First-principles data

r2SCAN+U predicts that LiEu2Ir (Fm-3m) has an energy of the trivalent state above the divalent one of 0.37 eV per ion and a shrinkage in volume from the divalent to the trivalent state of 8.2 %.

r2SCAN+U predicts that EuCu (Pnma, No. 62) has an energy of the trivalent state above the divalent one of 0.82 eV per ion and a shrinkage in volume from the divalent to the trivalent state of 13.2 %.

r2SCAN+U predicts that CaEu3N2H2 (Cm, No. 8) has an energy of the trivalent state above the divalent one of 0.51 eV per ion and a shrinkage in volume from the divalent to the trivalent state of 10.5 %.

r2SCAN+U predicts that Yb3Ni2Si2 (R-3m) has an energy of the trivalent state above the divalent one of 0.10 eV per ion and a shrinkage in volume from the divalent to the trivalent state of 10.8 %.

r2SCAN+U predicts that Ba2EuO2I2 (I4/mmm, No. 139) has an energy of the trivalent state above the divalent one of 1.14 eV per ion and a shrinkage in volume from the divalent to the trivalent state of 3.1 %.

r2SCAN+U gives Sm5CuBi3 (P63/mcm, No. 193) an energy of the trivalent state above the divalent one of -0.04 eV per ion and a shrinkage in volume from the divalent to the trivalent state of 14.5 %.

r2SCAN+U gives rock salt ytterbium(II) sulfide an energy of the trivalent state above the divalent one of 1.10 eV per ion and a shrinkage in volume from the divalent to the trivalent state of 13.6 %.

r2SCAN+U predicts that EuCoC2 (Amm2, No. 38) has an energy of the trivalent state above the divalent one of 0.01 eV per ion and a shrinkage in volume from the divalent to the trivalent state of 8.7 %.

r2SCAN+U gives LiEuN (P42/mmc) an energy of the trivalent state above the divalent one of 0.32 eV per ion and a shrinkage in volume from the divalent to the trivalent state of 8.1 %.